Measurements on unstrained HfSiO4 (amorphous) find a band gap of 6.0 eV. Calculations on hafnon (HfSiO4) (+1.5% [110] uniaxial strain) with PBEsol yield a theoretical band-gap energy of 5.3 eV.